Computed values

cubic carbon in Fd-3m, No. 227, substitutional manganese dopant, charge state -1 by r2SCAN -> d(Mn–C) for the 4 closest C atoms 1.75 Å, Mn–C stretching force constant for the 4 nearest C neighbors 28.0 eV/Å²